Calculated properties

According to r2SCAN meta-GGA, an In atom (bonded to 4 O; to 5 O without the defect; 2.33 Å from the defect) at an O vacancy (charge +2; the missing O was bonded to 2 In and 1 Ga; nearest metals In at 2.3 Å, In at 2.5 Å, Ga at 3.0 Å, In at 3.2 Å and Ga at 3.4 Å) in non-crystalline InGaZnO4 (remark: not checked against measurements; a learned potential made the glass; without the cell's charged background, about 0.2 eV higher per unit of positive charge; with the core hole its sign may differ) has an initial-state In 1s binding energy relative to the average for indium in the defect-free film of 0.76 eV and a ΔE_B(In 1s, initial state) with respect to the same site in the defect-free cell of 0.51 eV.